hexagonal La2O3 (P-3m1), Y on La's site next to Y on La's site, charge +1, spin 1/2, about Cs symmetry, nucleus: La with 7 O at 2.33 to 2.93 Å, 2.93 Å from the atom with the most spin by DD-PBE0 on HSE06 geometries (remark: the isotropic part lacks core polarization) -> A_iso(¹³⁹La) -1.38 MHz, anisotropic HF constant b of ¹³⁹La (defined by A∥ = a + 2b) 2.34 MHz